Ba<sub>2</sub>TlTaO<sub>6</sub> in Fm-3m by r²SCAN+D3(BJ)-ATM => volume 14.9 Å^3/atom
Sr2CaInO in P4/mmm by PBEsol => volume 25.7 Å^3/atom
HgHf2Ti in P4/mmm by LDA => volume 19.1 Å^3/atom
Sc<sub>2</sub>HfGaC in P4/mmm by PET-OMAD-S (machine-learned potential) => volume 17.2 Å^3/atom